DFT results

1. the gas-phase silylation NbBr5 + Si2Cl6 → Nb(SiCl3)Br4 + SiBrCl3: ωB97M-V//ωB97X-D3(BJ) (remark: not checked against measurements) activation enthalpy at 298 K (from separated reactants, singlet path) 171.9 kJ/mol